Within HSE06, vanadium on the Hf site in m-HfO$_{2}$ (charge -1, spin 1, about C1 symmetry, nucleus: O with 3 Hf at 2.12 to 2.18 Å and 1 V at 2.30 Å, 2.3 Å from the atom with the most spin) is found to have an isotropic hyperfine interaction with the oxygen-17 nucleus of 1.47 MHz, a uniaxial hyperfine constant b of the oxygen-17 nucleus (A∥ = a + 2b) of 0.81 MHz, a ¹⁷O quadrupole coupling constant of -0.50 MHz, a quadrupole asymmetry parameter of 0.34, a Voronoi spin population of the atom of 0.000 electrons and a net s-electron spin within the atom's projector augmented-wave sphere of -0.001 electrons. $\mathrm{C_{Al}}$-$\mathrm{La_{Al}}$ in α-Al$_{2}$O$_{3}$ (R$\bar{3}$c) (charge 0, spin 1/2, about C1 symmetry, nucleus: O with 1 C at 1.42 Å and 3 Al at 1.90 to 2.11 Å, 1.42 Å from the atom with the most spin) was studied in r²SCAN on HSE06 geometries (remark: in a test radical the isotropic part was over 25% off the all-electron value), where its isotropic hyperfine interaction with the oxygen-17 nucleus equals -43.3 MHz and its uniaxial hyperfine constant b of the oxygen-17 nucleus (A∥ = a + 2b) equals -10.9 MHz. $\mathrm{Hf_{Si}}$-$\mathrm{N_{O}}$ in quartz (SiO$_{2}$) (P3$_{2}$21) (charge +2, spin 1/2, about C1 symmetry, nucleus: O with 1 Si at 1.63 Å and 1 Hf at 1.91 Å, 2.74 Å from the atom with the most spin) was studied in HSE06, where its isotropic hyperfine interaction with the oxygen-17 nucleus equals -5.79 MHz, its uniaxial hyperfine constant b of the oxygen-17 nucleus (A∥ = a + 2b) equals -3.19 MHz, its ¹⁷O quadrupole coupling constant equals -3.09 MHz, its quadrupole asymmetry parameter equals 0.54, its Voronoi spin population of the atom equals 0.020 electrons and its net s-electron spin within the atom's projector augmented-wave sphere equals 0.001 electrons. Within r²SCAN on HSE06 geometries, $\mathrm{Mg_{Ga}}$-$\mathrm{Mg_{Ga}}$ in β-Ga$_{2}$O$_{3}$ (charge 0, spin 1, on the Ga site with 4 O at a mean 1.84 Å and the Ga site with 6 O at a mean 2.00 Å, about C1 symmetry, nucleus: O with 1 Ga at 1.88 Å and 2 Mg at 1.97 to 2.08 Å, with the most spin) (remark: in a test radical the isotropic part was over 25% off the all-electron value) is found to have an isotropic hyperfine interaction with the oxygen-17 nucleus of -47.2 MHz and a uniaxial hyperfine constant b of the oxygen-17 nucleus (A∥ = a + 2b) of -54.4 MHz. $\mathrm{Co_{Hf}}$ in ordered Hf$_{0.5}$Zr$_{0.5}$O$_{2}$ (Pc) (polar orthorhombic phase, Hf and Zr in alternate (001) planes, charge 0, spin 5/2, about C1 symmetry, nucleus: O with 1 Co at 2.09 Å, 1 Hf at 2.10 Å and 2 Zr at 2.12 to 2.23 Å, 2.09 Å from the atom with the most spin) was studied in PBEsol on HSE06 geometries (remark: a lower, rearranged state exists), where its isotropic hyperfine interaction with the oxygen-17 nucleus equals -8.88 MHz, its uniaxial hyperfine constant b of the oxygen-17 nucleus (A∥ = a + 2b) equals -3.94 MHz, its ¹⁷O quadrupole coupling constant equals -1.19 MHz and its Voronoi spin population of the atom equals 0.126 electrons. Within r²SCAN on HSE06 geometries, $\mathrm{N_{O}}$-$\mathrm{N_{O}}$ in tetragonal rutile SnO$_{2}$ (charge +1, spin 1/2, about C1 symmetry, nucleus: O with 3 Sn at 2.06 Å, 3.73 Å from the atom with the most spin) (remark: this charge is never the stable one; in a test radical the isotropic part was over 25% off the all-electron value) is found to have an isotropic hyperfine interaction with the oxygen-17 nucleus of -9.34 MHz and a uniaxial hyperfine constant b of the oxygen-17 nucleus (A∥ = a + 2b) of -3.29 MHz. Ir on Zr's site in monoclinic ZrO2 (P21/c) (charge -2, spin 1/2, about C1 symmetry, nucleus: O with 3 Zr at 2.05 to 2.14 Å, 3.11 Å from the atom with the most spin) was studied in PBEsol on HSE06 geometries (remark: this charge is never the stable one), where its isotropic hyperfine interaction with the oxygen-17 nucleus equals -3.17 MHz, its uniaxial hyperfine constant b of the oxygen-17 nucleus (A∥ = a + 2b) equals -1.03 MHz, its ¹⁷O quadrupole coupling constant equals -0.80 MHz and its Voronoi spin population of the atom equals 0.006 electrons. Fe on Ge's site in rutile GeO2 (P42/mnm) (charge +1, spin 3/2, about D2h symmetry, nucleus: O with 3 Ge at 1.87 to 1.90 Å, 3.44 Å from the atom with the most spin, mean of 4 alike) was studied in PBEsol on HSE06 geometries (remark: not a gapped ground state in this method), where its isotropic hyperfine interaction with the oxygen-17 nucleus equals -1.73 MHz, its uniaxial hyperfine constant b of the oxygen-17 nucleus (A∥ = a + 2b) equals -0.40 MHz, its ¹⁷O quadrupole coupling constant equals 7.69 MHz and its Voronoi spin population of the atom equals 0.016 electrons.